First-principles data

r²SCAN+rVV10 with HSE06 band edges run on C22H34Cu2I2O4S4 (C2/m), missing hydrogen atom (v_H), crystallographic position 8j, x/a = 0.19, y/b = 0.2, z/c = 0.02 finished: spectral width of the emission at T = 300 K (h⁺ capture, initial q = -1) = 0.75 eV